Calculated properties

Crystal & Space group & Theory & Mixing energy relative to MgY₂HfO₆ and MgSc₂HfO₆ in the R3 structure [meV per atom] \\
\hline
HfScYMgO₆ & R3, rhombohedral & vdW-DF2 & 15.23 \\